Simulation summary

With evGW0@PBEsol, we obtain for O8 Sb2 Sr3 [R-3m] a theoretical band gap of 5.14 eV.